First-principles data

compound, symmetry, system, theory, remark, result
columbite calcium metaniobate, -, temperature: 300, HSE06, -, "phonon thermal conductivity in the direction of highest conductivity at 300 K from HSE06 Boltzmann transport calculations 5.58 W/(m K); mean lattice contribution to the thermal conductivity at 300 K with all elements monoisotopic (Boltzmann equation, HSE06) 3.82 W/(m K); relative contribution of four-phonon processes to the scattering of heat-carrying modes at 300 K, from the Boltzmann transport equation with HSE06 6.7 %; Λ_50 at 300 K (phonon BTE, HSE06) 18.3 nm; aa component of the lattice thermal conductivity tensor at 300 K (phonon Boltzmann equation, DFT-HSE06) 2.93 W/(m K); HSE06 phonon thermal conductivity in the b direction at 300 K from Boltzmann transport theory 2.86 W/(m K)"
CrF6Mg, "R-3, No. 148", -, HSE06, relaxed again to a volume 8% larger than its try's, "highest Γ-point phonon frequency without LO–TO splitting (HSE06) 680 cm-1; band strength A of the most intense infrared absorption with the HSE06 hybrid functional 1396 km/mol per formula unit; summed intensity of all IR-active modes per unit volume with the HSE06 hybrid functional 32.55 km/mol per Å³; relative contribution of the most intense peak to the total infrared intensity at the HSE06 level 41 %; ν (strongest IR line, HSE06) 601 cm-1"